## NaLuHgF6 in P3
PBE0 results
net magnetic moment: 0.00 μB per atom